Simulation summary

Task: estimate the HSE06+D3 result for selenious anhydride in Pmc2_1 (under biaxial strain of -2% in the (010) plane).
Answer: absorption edge at α = 10 μm⁻¹ 5.682 eV, reflectivity at 589 nm 10.05 %, refractive index at a wavelength of 589 nm 1.928, k (589 nm) 0.000, refractive index at a wavelength of 193 nm 2.522 and k (193 nm) 0.912
In experiments on unstrained SeO2 (P42/mbc), the refractive index is 1.76 (at 589 nm).

Q: What does DD-RSH-CAM give for alpha-stannous selenide in Pnma (sheared by +3.6% between the [100] and [010] axes)?
A: The absorption edge at α = 10 μm⁻¹ is 1.611 eV, the reflectivity at 589 nm is 47.40 %, the refractive index at a wavelength of 589 nm is 4.878, the k (589 nm) is 1.596, the refractive index at a wavelength of 193 nm is 1.025 and the k (193 nm) is 2.337.
Measurements on unstrained SnSe (Pnma) find a refractive index of 3.8 (at 589 nm).

Task: estimate the HSE06 hybrid DFT result for ZnIn2SnSb4 in Fmm2.
Answer: absorption edge at α = 10 μm⁻¹ 1.550 eV, reflectivity at 589 nm 42.18 %, refractive index at a wavelength of 589 nm 4.104, k (589 nm) 1.530, refractive index at a wavelength of 193 nm 0.888 and k (193 nm) 2.291

Q: What does HSE06 hybrid DFT give for Mg2PbZnTe4 in Pm ([100] axis strained uniaxially by +0.5%)?
A: The absorption edge at α = 10 μm⁻¹ is 2.496 eV, the reflectivity at 589 nm is 27.80 %, the refractive index at a wavelength of 589 nm is 3.231, the k (589 nm) is 0.019, the refractive index at a wavelength of 193 nm is 1.697 and the k (193 nm) is 2.155.